When Bi2GeTe4 (space group R3m) (R3m atomic arrangement with 20% mixed pairs) is calculated with HSE06 (remark: doubtful: it includes the strain energy of another functional's geometry), the E − E(R-3m order, 40% unlike pairs) is 14.89 meV per atom.
When Cu3V (space group P63/mmc) is calculated with LDA (remark: not the ground state; doubtful), the volume per atom is 12 Å^3/atom.
We ran HSE06 on Nb4W2Si3Ge (space group Imma) and found that its calculated band gap is 0.0 eV.
We ran r²SCAN on FePt4Zn (space group P4/mmm) and found that its bulk modulus K is 225 GPa.
We ran r²SCAN on Sc4NbGa3 (space group I4/mmm) and found that its volume per atom is 19 Å^3/atom.
When BiO4Y (space group I41/amd) is calculated with LDA+U, the volume per atom is 15 Å^3/atom.
We ran PET-OMat-S (machine-learned potential) on B4CrMn (space group P6/mmm) and found that its volume per atom is 8 Å^3/atom.
When CPb2Sc4 (space group I4/mmm) is calculated with PET-OMat-S (machine-learned potential), the volume per atom is 22 Å^3/atom.
When Al2Fe7 (space group P-3m1) is calculated with BEEF-vdW, the DOS within ~0.2 eV of E_F is 0.786 states/eV per atom, the spin polarisation in the vicinity of the Fermi level is -25.43 % and the largest local magnetic moment (spin contribution) is 2.325 Bohr magnetons.
When Ba5O15Sb3Ta (space group P3m1) is calculated with MACE-MPA-0 (machine-learned potential), the E_form is -2.4 eV/atom.
When Mo2VSi2 (space group P4/mbm) is calculated with PET-OMAD-S (machine-learned potential), the volume per atom is 14 Å^3/atom.
When CoFe3Ni4Pt4 (space group Pmm2) (under +3.6% shear between [001] and [100]) is calculated with PBEsol, the DOS within ~0.4 eV of E_F is 0.910 states/eV per atom, the spin polarisation in the vicinity of the Fermi level is -50.69 %, the largest local magnetic moment (spin contribution) is 2.978 Bohr magnetons, the strain energy per atom is 7.020 meV per atom and the shearing stress is 5.027 GPa.
When Al3Co4Ti (space group I4/mmm) (12 GPa) is calculated with PBEsol+DMFT, the largest paramagnetic-state d-shell local moment at long times is 0.214 Bohr magnetons, the highest instantaneous on-site magnetic moment of the d electrons is 1.581 Bohr magnetons and the quasi-particle mass in units of the bare band mass is 1.434.
When AsCsNa2O4 (space group I-42m) is calculated with PBEsol, the electron effective mass is 0.42 m0.
When CsCl-type BrCs (space group Pm-3m) (biaxial ε_∥ = -1.6%, (110) plane) is calculated with TPSS, the electron effective mass is 0.32 m0.
We ran TM on Ge6S2SeTe3 (space group C2/m) (remark: doubtful: it includes the strain energy of another functional's geometry) and found that its E_form is -0.1 eV/atom.
We ran r²SCAN on CrMnSb2O8 (space group Cmmm) (+2.25% shear strain between [010] and [100]) and found that its largest local magnetic moment (spin contribution) is 3.708 Bohr magnetons, its strain energy per atom is 0.661 meV per atom and its shearing stress is 0.844 GPa.
When perovskite KNiF3 (space group Pm-3m) (+0.75% biaxial strain in the (001) plane) is calculated with SevenNet-l3i5 (machine-learned potential), the volume per atom is 14 Å^3/atom.
When CoO2Zn (space group Pmmm) is calculated with PBEsol, the volume per atom is 9 Å^3/atom.
When NiPt2Sn (space group P4/mmm) is calculated with PBEsol, the bulk modulus K is 217 GPa.
We ran PBEsol on CdO8Zn7 (space group P3m1) and found that its volume per atom is 12 Å^3/atom.
When NbMoCo (space group P1) is calculated with r²SCAN (remark: doubtful: it includes the strain energy of another functional's geometry), the E_form is 0.2 eV/atom.
We ran r²SCAN on Co4Ni3Pt (space group Pmm2) and found that its DOS within ~0.2 eV of E_F is 0.890 states/eV per atom, its spin polarisation in the vicinity of the Fermi level is -69.78 % and its largest local magnetic moment (spin contribution) is 2.047 Bohr magnetons.
When CoZn (space group Pmmn) is calculated with PBEsol (remark: without LO-TO splitting), the highest-frequency Γ mode without LO–TO splitting is 279 1/cm.